Formula  Case  Method  Remark  Result
clean (0001) surface of ruthenium  methoxo(methyl)bis(methylcyclopentadienyl)hafnium adsorbed, lateral cell area: 1.01 nm²  r2SCAN+rVV10  crowded by its periodic images; the adsorbed molecule has a nearly broken bond  adsorption entropy ΔS_ads at 250 °C and 1 bar, harmonic approximation -261 J/(mol K)
clean (110) surface of molybdenum  tris(tert-butoxy)(hydroxy)silane adsorbed on a full inhibitor layer of aniline (bound by aniline → C6H6N* + ½ H2; 2.6 per nm²), supercell area 1.54 nm², p_gas = 10 Pa  transition-state theory on rev-vdW-DF2//r2SCAN+rVV10  not checked against measurements; with estimated vibrations  base-10 logarithm of the equilibrium fractional coverage of the intact adsorbate at 250 °C, without reactions -8.5
amorphous HfO2 surface bearing 6.7 OH groups per nm²  MoO2Cl2 adsorbed on a full inhibitor layer of 3-hexyne (bound by hexyne + H* → C6H11*; 2.5 per nm²), less one molecule per cell,, lateral cell area: 1.19 nm²  transition-state theory on rev-vdW-DF2//r2SCAN+rVV10  not checked against measurements; one patch of a glass that a learned potential made; with estimated vibrations  Arrhenius Ea for molecular desorption at 400 °C 0.70 eV; log10[k_des,mol (s⁻¹)] at 250 °C 11.1; log10[k_des,mol (s⁻¹)] at 400 °C 12.7
amorphous SiO2 with 4.1 OH per nm²  reaction O-[C3H9Si]* + AlHMe2 → O-AlHMe* + [C3H9Si]Me (AlHMe2 = hydridodimethylaluminium) at a full inhibitor layer of (dimethylamino)trimethylsilane (bound by SiMe3(NMe2) + H* → SiC3H9* + C2H7N; 2.8 per nm²), 1.45 nm² cell, gas at 10 Pa  transition-state theory on r2SCAN+rVV10  not checked against measurements; one patch of a glass that a learned potential made; the slab has a lower form; with estimated vibrations  log10 of the first-order pre-exponential factor for reaction of the adsorbed species in s⁻¹ at 250 °C 13.2; log10 k_fwd (k_fwd in s⁻¹, adsorbed reactant) at 250 °C 0.0
SiC (4H polytype, (0001) surface, one H bound to each top Si)  reaction Si-H* + Hf(NEtMe)4 → Si-Hf(NEtMe)3* + HNEtMe (Hf(NEtMe)4 = tetrakis(ethylmethylamido)hafnium), supercell area 1.56 nm², p_gas = 10 Pa  transition-state theory on rev-vdW-DF2//r2SCAN+rVV10  this method missed its lab check on sticking probabilities; a lower path may exist; on the hexagonally stacked one of this polytype's two terraces; the saddle may be that of another motion  Arrhenius parameter Ea for the rate constant from the adsorbed state at 250 °C 1.82 eV; log10 k_fwd (k_fwd in s⁻¹, adsorbed reactant) at 250 °C -7.4; log10 of the reverse rate constant in s⁻¹ at 250 °C 1.7; log10 of the reactive sticking probability at 250 °C -21.3
bare Cu(111)  reaction [C6H6N]* + TiBr4 → Br* + [C6H6N]TiBr3 at a full inhibitor layer of aniline (bound by aniline → C6H6N* + ½ H2; 5.4 per nm²), less one molecule per cell,, 1.48 nm² cell, gas at 10 Pa  transition-state theory on r2SCAN+rVV10  not checked against measurements; a lower path may exist; from a constrained structure, not a true saddle; the top may be a constrained point on the way into the layer; with estimated vibrations  log₁₀ of the net reaction rate per surface site (s⁻¹) at 250 °C, side reactions ignored -9.6; log₁₀ of the net reaction rate per surface site (s⁻¹) at 400 °C, side reactions ignored -7.5; log₁₀ of the net reaction rate per surface site (s⁻¹) at 550 °C, side reactions ignored -6.2
bare W(110)  reaction LaCp3 → C15H14La* + H* (by C-H scission; LaCp3 = tris(cyclopentadienyl)lanthanum) at a full inhibitor layer of (dimethylamino)trimethylsilane (bound by SiMe3(NMe2) → SiC5H14N* + ½ H2; 2.0 per nm²), less one molecule per cell,, 1.48 nm² cell  r2SCAN+rVV10  not checked against measurements  ΔE, separated reactants → adsorbed products -3.57 eV
bare TiN(100)  reaction MoOCl4 → MoOCl3* + Cl* at a full inhibitor layer of 3-hexyne (bound by hexyne → C6H9* + ½ H2; 2.8 per nm²), less one molecule per cell,, 1.78 nm² cell, gas at 10 Pa  transition-state theory on r2SCAN+rVV10  not checked against measurements; its electronic state is in doubt; the product can fall back, so it assumes a further step that takes 1 s; with estimated vibrations  log₁₀ of the net reaction rate per surface site (s⁻¹) at 250 °C, side reactions ignored -4.3; log₁₀ of the net reaction rate per surface site (s⁻¹) at 400 °C, side reactions ignored -3.2; log₁₀ of the net reaction rate per surface site (s⁻¹) at 550 °C, side reactions ignored -2.5
amorphous Al2O3 surface bearing 7.2 OH groups per nm²  reaction O-[C3H9Si]* + WOCl4 → O-WCl4(O[C3H9Si])* at a full inhibitor layer of (dimethylamino)trimethylsilane (bound by SiMe3(NMe2) + H* → SiC3H9* + C2H7N; 2.7 per nm²), lateral cell area: 1.11 nm²  r2SCAN+rVV10  not checked against measurements; one patch of a glass that a learned potential made; the slab has a lower form  transition-state energy relative to the separated reactants 0.81 eV; activation barrier from the adsorbed state 1.51 eV; ΔE, separated reactants → adsorbed products -0.92 eV
a-Si3N4 slab terminated by NH2 (4.3 nm⁻²) and NH (4.3 nm⁻²)  tetrakis(dimethylamido)hafnium adsorbed on a full inhibitor layer of 1,2-ethanedithiol (bound by ethanedithiol + NH2* → C2H5S2* + NH3; 3.4 per nm²), less one molecule per cell,, lateral cell area: 1.16 nm²  ωB97M-V//r2SCAN+rVV10  not checked against measurements; one patch of a glass that a learned potential made; the reference layer relaxed to a lower form; the slab has a lower form  energy of molecular adsorption, with negative values meaning bound -1.10 eV